Task: estimate the DFT (PBEsol) result for CdBa2Ca2Pd3O8 (P4/mmm).
Answer: theoretical density 6.030 g/cm3, average nearest-neighbour interatomic distance 2.154 Å, lattice constant a 3.961 Å, c lattice constant 16.05 Å and average nearest-neighbor distance at the 2-coordinate Cd site 1.978 Å